| crystal | space group | case | experiment | method | result |
|---|---|---|---|---|---|
| sodium erbium germanide NaEr₄Ge₄ | Pnma | (120) surface | - | r2SCAN meta-GGA | E_surf 1.1 J m⁻² |
| CrVO4-type VInO₄ | - | - | bulk modulus = 69 GPa (CrVO4-type) | r2SCAN+rVV10 | bulk modulus B 88 GPa |
| intermetallic BaCu | P6₃/mmc | - | - | rev-vdW-DF2 | mean atomic volume 35 Å3/atom |
| intermetallic CaNiIn₄ | Cmcm | - | - | r2SCAN meta-GGA | product λ⟨ω²⟩ of EPC constant and mean square phonon frequency 52.1 meV²; logarithmic average phonon frequency ω_log in r2SCAN, including any spin-orbit correction 10.6 meV |